- Sr6MoW3O18 [R3, rhombohedral]: GGA-PBEsol (remark: doubtful) orientationally averaged effective hole mass (harmonic average) 5.434 m_e
- HfZrCo4 [F-43m]: GGA-PBEsol (remark: without LO-TO splitting) maximum zone-center phonon frequency (no LO-TO splitting) 321 cm⁻¹
- TiTe3 [P4/mmm, tetragonal], fixed SnTe3 cell: GGA-PBEsol DOS within ~0.2 eV of EF 1.131 states/eV per atom, spin polarization P close to the Fermi level 73.41 %, highest spin moment of any atom 1.565 μ_B
- Y2Se3 [P-3m1, trigonal], +0.75% shear, axes [1-100] and [0001]: LDA strong optical absorption onset E_onset at 10 μm⁻¹ 2.117 eV, reflectance (589 nm) 34.34 %, refractive index at 589 nm 3.772, extinction coefficient κ (λ = 589 nm) 0.457, refractive index at 193 nm 1.552, extinction coefficient κ (λ = 193 nm) 2.208
- Mg2PbZn2Te5 [I-4m2, tetragonal]: PET-MAD-S 1.6 (machine-learned potential) (remark: without LO-TO splitting) maximum zone-center phonon frequency (no LO-TO splitting) 300 cm⁻¹
- CdHg2ZnTe4 [I-4, tetragonal], biaxially strained by -0.8% in the (001) plane: SevenNet-l3i5 (machine-learned potential) E_strained − E_unstrained 0.495 meV atom⁻¹, mean in-plane stress (negative in compression) -0.285 GPa
- Ga3Se2S [P3m1, trigonal]: mBEEF calculated minimum direct energy gap 1.615 eV
- SnCdTe2 [R3m, rhombohedral]: PET-OMat-S (machine-learned potential) V/N 41.3 Å³ per atom
- NpSbSe [P4/nmm, tetragonal]: PET-OMat-S (machine-learned potential) formation energy -0.83 eV atom⁻¹
- Ti3GeO [Pm-3m, cubic]: GGA-PBEsol density 5.801 g/cm³, average nearest-neighbor distance 2.193 Å, lattice parameter a 4.051 Å, average Ge-site bond length (12 nearest neighbors) 2.864 Å
- CaAuGa6 [P4/mmm, tetragonal]: vdW-DF3-opt2 DOS within ~0.2 eV of EF 0.306 states/eV per atom
- CaCo3CuB [P6/mmm, hexagonal], biaxially strained by +1.5% in the (0001) plane: LDA magnetization M 0.39 μ_B/atom
- Pb2Bi2S5 [P3m1], P3m1 order with 36% unlike pairs: SOGGA (remark: doubtful: it includes the strain energy of another functional's geometry) formation energy -0.41 eV atom⁻¹
- Cd3HgS3Te [P3m1, trigonal], under 4 GPa pressure: r²SCAN lattice parameter a 4.196 Å, cell length c 13.73 Å, density 6.043 g/cm³, average nearest-neighbor distance 2.538 Å, average Hg-site bond length (4 nearest neighbors) 2.538 Å
- Ru3Mo4 [I4/mmm, tetragonal]: optPBE-vdW DOS within ~0.2 eV of EF 1.323 states/eV per atom
- SnWO5 [C2, monoclinic], uniaxial strain ε = +3% along [010]: HSE06 calculated minimum direct energy gap 4.001 eV